Simulation summary

r²SCAN run on Eu(BH4)2 (Pbcn) finished: elastic stiffness C44 = 12.9 GPa, elastic stiffness C55 = 7.0 GPa, elastic stiffness C66 = 10.8 GPa
r²SCAN run on BaYBO4 (P2_1/m) finished: elastic stiffness C44 = 50.7 GPa, elastic stiffness C55 = 17.5 GPa, elastic stiffness C66 = 9.7 GPa, elastic stiffness C15 = -29.0 GPa, elastic stiffness C25 = -4.6 GPa, elastic stiffness C35 = 6.2 GPa
r2SCAN+rVV10 run on NbSe2Br2 (P-1) finished: elastic stiffness C24 = -0.2 GPa, elastic stiffness C25 = 1.7 GPa, elastic stiffness C26 = 0.2 GPa, elastic stiffness C34 = -0.6 GPa, elastic stiffness C35 = -0.7 GPa, elastic stiffness C36 = 0.4 GPa
r²SCAN run on Sc6SbS5 (C2/m) finished: elastic stiffness C46 = 27.3 GPa
r²SCAN run on Ba2Sr3Ca2 (C2/m) finished: elastic stiffness C46 = 0.0 GPa
r2SCAN+rVV10 run on C10H10N4O2 (C2/c) finished: elastic stiffness C46 = -0.4 GPa
r²SCAN run on RhPtIn2 (P4/mmm) (remark: elastically unstable) finished: elastic stiffness C11 = 179 GPa, elastic stiffness C12 = 184 GPa, elastic stiffness C13 = 128 GPa, elastic stiffness C33 = 262 GPa, elastic stiffness C44 = 63.8 GPa, elastic stiffness C66 = 72.0 GPa
r²SCAN run on SrIrPtGe2 (P4/nmm) finished: elastic stiffness C11 = 195 GPa, elastic stiffness C12 = 88.5 GPa, elastic stiffness C13 = 93.0 GPa, elastic stiffness C33 = 164 GPa, elastic stiffness C44 = 60.0 GPa, elastic stiffness C66 = 58.4 GPa
r²SCAN run on Mg8RhZn2 (C2/m) finished: elastic stiffness C44 = 39.8 GPa, elastic stiffness C55 = 18.6 GPa, elastic stiffness C66 = 24.3 GPa, elastic stiffness C15 = -7.2 GPa, elastic stiffness C25 = 0.0 GPa, elastic stiffness C35 = 8.8 GPa
r²SCAN run on Fe2NbGe (Fm-3m) finished: elastic stiffness C11 = 270 GPa, elastic stiffness C12 = 128 GPa, elastic stiffness C44 = 105 GPa
r2SCAN+rVV10 run on InSb3Te6 (P2_1/m) finished: elastic stiffness C44 = 8.8 GPa, elastic stiffness C55 = 13.7 GPa, elastic stiffness C66 = 4.7 GPa, elastic stiffness C15 = -10.5 GPa, elastic stiffness C25 = -6.1 GPa, elastic stiffness C35 = -5.6 GPa
r2SCAN+rVV10 run on Cu(IO3)2·2H2O (P2_1/c) finished: elastic stiffness C44 = 37.6 GPa, elastic stiffness C55 = 34.3 GPa, elastic stiffness C66 = 21.8 GPa, elastic stiffness C15 = 11.9 GPa, elastic stiffness C25 = -2.0 GPa, elastic stiffness C35 = 14.3 GPa
r²SCAN run on K(HF)(H2PO4) (P2_1/c) finished: elastic stiffness C46 = 1.8 GPa
r²SCAN run on RhSi (P21/c) finished: elastic stiffness C11 = 361 GPa, elastic stiffness C12 = 177 GPa, elastic stiffness C13 = 129 GPa, elastic stiffness C22 = 428 GPa, elastic stiffness C23 = 143 GPa, elastic stiffness C33 = 217 GPa
r²SCAN run on NiRhAs6 (C2/m) finished: elastic stiffness C46 = 2.0 GPa
r2SCAN+rVV10 run on In2AlF5 (C2/c) finished: elastic stiffness C46 = -8.6 GPa
r²SCAN run on ScMg3Au2 (Pmc2_1) finished: elastic stiffness C44 = 16.8 GPa, elastic stiffness C55 = 45.0 GPa, elastic stiffness C66 = 36.5 GPa
r²SCAN run on Ti5Al11 (P4mm) finished: elastic stiffness C11 = 217 GPa, elastic stiffness C12 = 74.4 GPa, elastic stiffness C13 = 60.7 GPa, elastic stiffness C33 = 224 GPa, elastic stiffness C44 = 99.7 GPa, elastic stiffness C66 = 104 GPa
r²SCAN run on CuZnP2O7 (P-1) finished: elastic stiffness C11 = 182 GPa, elastic stiffness C12 = 120 GPa, elastic stiffness C13 = 103 GPa, elastic stiffness C22 = 282 GPa, elastic stiffness C23 = 84.0 GPa, elastic stiffness C33 = 159 GPa
r²SCAN run on Ta5Mn4Fe (P4/mmm) finished: elastic stiffness C11 = 468 GPa, elastic stiffness C12 = 132 GPa, elastic stiffness C13 = 142 GPa, elastic stiffness C33 = 451 GPa, elastic stiffness C44 = 96.2 GPa, elastic stiffness C66 = 93.2 GPa
r²SCAN run on Sc2PdSn (P21/m) finished: elastic stiffness C44 = 56.3 GPa, elastic stiffness C55 = 34.0 GPa, elastic stiffness C66 = 67.7 GPa, elastic stiffness C15 = 19.5 GPa, elastic stiffness C25 = 0.7 GPa, elastic stiffness C35 = -8.7 GPa
r2SCAN+U run on Bi2CoGaO6 (Cm) finished: elastic stiffness C11 = 160 GPa, elastic stiffness C12 = 103 GPa, elastic stiffness C13 = 53.8 GPa, elastic stiffness C22 = 189 GPa, elastic stiffness C23 = 58.8 GPa, elastic stiffness C33 = 111 GPa
r²SCAN run on Nb2Ga5 (P4/mbm) finished: elastic stiffness C11 = 212 GPa, elastic stiffness C12 = 52.7 GPa, elastic stiffness C13 = 75.6 GPa, elastic stiffness C33 = 270 GPa, elastic stiffness C44 = 94.0 GPa, elastic stiffness C66 = 73.9 GPa
r²SCAN run on Pd4Ag (R-3m) finished: elastic stiffness C11 = 249 GPa, elastic stiffness C12 = 129 GPa, elastic stiffness C13 = 118 GPa, elastic stiffness C33 = 261 GPa, elastic stiffness C44 = 41.6 GPa, elastic stiffness C14 = -18.1 GPa